First-principles data

* MgGaBi intermetallic (space group P3m1), (11-20) face: r²SCAN+rVV10 work function 4.25 eV
* Mn3Co4Ge (space group P4/mmm), (112) surface: DFT-r2SCAN work function 4.43 eV
* La2SbSe (space group R-3m), (10-14) surface: DFT-r2SCAN work function 2.88 eV
* tungsten rhenium carbide W2Re10C7 (space group P-6m2), (0001) face: DFT-r2SCAN work function 5.89 eV